Simulation summary

| crystal | space group | system | method | remark | substitution energy [eV] |
|---|---|---|---|---|---|
| cubic LaPt4Ag | F-43m, #216 | indium at the silver position (In_{Ag}), substituted fraction x = 1/8 | BEEF-vdW | doubtful: it includes the strain energy of another functional's geometry | -0.79 |
| rhombohedral Al4Zr2C5 | R-3m, #166 | gold at the zirconium position (Au_{Zr}), substituted fraction x = 1/8 | PET-OMAD-S (machine-learned potential) | - | 6.47 |
| trigonal ordered Hf0.2Ti0.8Se1.6Te0.4 | P-3m1, #164 | zirconium at the titanium position (Zr_{Ti}) (site 1 of 2), substituted fraction x = 1/12 | r2SCAN+rVV10 | - | -0.74 |
| wurtz-stannite AgCd2GaS4 | - | cobalt at the gallium position (Co_{Ga}), substituted fraction x = 1/4 | r2SCAN+rVV10 | doubtful: it includes the strain energy of another functional's geometry | 1.98 |
| rhombohedral HfCoPtIn | R3m, #160 | mercury at the indium position (Hg_{In}), substituted fraction x = 1/8 | HSE06 | doubtful: it includes the strain energy of another functional's geometry | 1.09 |
| cubic Ba2RuInO6 | Fm-3m, #225 | phosphorus at the oxygen position (P_{O}), substituted fraction x = 1/18 | r²SCAN | not the ground state | 6.00 |
| triclinic ordered Si0.5Ge0.5 | P1, #1 | bismuth at the silicon position (Bi_{Si}) (site 6 of 7), substituted fraction x = 1/14 | PBEsol | doubtful | 1.29 |
| xifengite (Fe5Si3) | - | gold at the silicon position (Au_{Si}), substituted fraction x = 1/12 | AM05 | doubtful: it includes the strain energy of another functional's geometry | 3.71 |
| wolframite-type magnesium molybdate | - | palladium at the molybdenum position (Pd_{Mo}), substituted fraction x = 1/4 | LDA | doubtful: it includes the strain energy of another functional's geometry | 9.62 |
| rhombohedral sodium hexafluorogallate (Na3GaF6) | R-3, #148 | germanium at the gallium position (Ge_{Ga}), substituted fraction x = 1/4 | r²SCAN | - | 3.32 |
| Ag2Te2Se | P-1 | Mn substituting for Ag (next to 3 Ag and 5 Te), 1 in 12 | HSE06 | doubtful: it includes the strain energy of another functional's geometry | -1.41 |
| monoclinic Tl5F3Br2 | C2/m, #12 | oxygen at the fluorine position (O_{F}) (4-fold site), substituted fraction x = 1/9 | PBEsol | - | 2.92 |
| C15 NbCr2 | Fd-3m | Sn substituting for Nb, 1 in 8 | r²SCAN | - | 0.13 |
| orthorhombic Ti2TaMoAl8 | Pmm2, #25 | iron at the aluminum position (Fe_{Al}) (site 3 of 8), substituted fraction x = 1/16 | PET-OMat-S (machine-learned potential) | - | 0.13 |
| corundum-type vanadium trioxide | R-3c, #167 | nitrogen at the oxygen position (N_{O}), substituted fraction x = 1/24 | HSE06 | doubtful: it includes the strain energy of another functional's geometry | 3.71 |
| AlB2-type TiB2 | P6/mmm | Ir substituting for Ti, 1 in 8 | LDA | doubtful: it includes the strain energy of another functional's geometry | 4.80 |
| TiCr2 | Fd-3m | In substituting for Ti, 1 in 8 | PBEsol | - | 1.20 |
| rhombohedral Ni3Au3Te8 | R-3m, #166 | copper at the gold position (Cu_{Au}) (6-fold site), substituted fraction x = 1/6 | SOGGA | - | -0.04 |
| tetragonal ZrAuGa2 | P4/mmm, #123 | lithium at the gallium position (Li_{Ga}), substituted fraction x = 1/16 | PET-OMAD-S (machine-learned potential) | - | 0.32 |
| tetragonal Pt5Pd2Zn | I4/mmm, #139 | iridium at the platinum position (Ir_{Pt}) (next to 8 Pt and 4 Zn), substituted fraction x = 1/25 | optPBE-vdW | - | 0.39 |
| tetragonal VSiTe | P4/nmm, #129 | iodine at the tellurium position (I_{Te}), substituted fraction x = 1/8 | LDA | doubtful: it includes the strain energy of another functional's geometry | -0.10 |
| orthorhombic Pb5CdS3Se3 | Pmm2, #25 | iodine at the sulfur position (I_{S}) (site 1 of 3), substituted fraction x = 1/6 | r²SCAN | - | 0.94 |
| Cu3Au-type PtNi3 | - | bismuth at the nickel position (Bi_{Ni}), substituted fraction x = 1/24 | PET-OMat-S (machine-learned potential) | - | 1.32 |
| B20 PtAl | P2_13, #198 | ruthenium at the aluminum position (Ru_{Al}), substituted fraction x = 1/16 | PBEsol | - | 3.60 |
| monoclinic Sn5Ge2Si5 | Pm, #6 | gallium at the tin position (Ga_{Sn}) (next to 1 Ge and 3 Sn), substituted fraction x = 1/10 | optB88-vdW | doubtful: it includes the strain energy of another functional's geometry | -0.32 |
| monoclinic ordered CuGaSe0.5Te1.5 | C2, #5 | mercury at the gallium position (Hg_{Ga}), substituted fraction x = 1/8 | PBEsol+D3(BJ) | doubtful: it includes the strain energy of another functional's geometry | 0.81 |
| La2IrIn8 | Cmmm | Hf substituting for La, 1 in 6 | r²SCAN | - | 2.05 |
| cubic PdAu7 | Fm-3m, #225 | platinum at the palladium position (Pt_{Pd}), substituted fraction x = 1/4 | MACE-MPA-0 (machine-learned potential) | - | 0.42 |
| cubic Cu6InO8 | Fm-3m, #225 | lead at the indium position (Pb_{In}), substituted fraction x = 1/4 | r²SCAN | - | 1.92 |
| K2VCl3F | Immm | S substituting for Cl (next to 1 V), 1 in 15 | PBEsol | not the ground state | 1.02 |
| Ag5Sn2 | P-1 | Au substituting for Ag (next to 8 Ag and 4 Sn), 1 in 20 | HSE06 | - | -0.15 |
| ZrCo2Zn | P4/mmm | Mg substituting for Zn, 1 in 8 | PBEsol | - | 0.65 |